Computed values

Co (Fm-3m, No. 225) / GGA-PBE / net magnetic moment μ: 1.66 μB per atom [experiment: saturation moment per atom = 1.7 μB (fcc, approximate value)]
galena (PbS) (Fm-3m, No. 225), (001) slab, d_slab = 12.0 Å / r²SCAN / calculated band gap Eg: 1.79 eV [experiment: bulk PbS (Fm-3m): band gap = 0.4 eV (298 K)]